Cr3Mn4V (#47) was studied in r2SCAN meta-GGA, where its principal component of the electric field gradient at the vanadium site equals -1.79 ×10²¹ V/m², its quadrupole asymmetry parameter for vanadium equals 0.00, its absolute value of the nuclear quadrupole coupling constant of vanadium equals 2.25 MHz and its highest NQR transition frequency for V equals 0.482 MHz.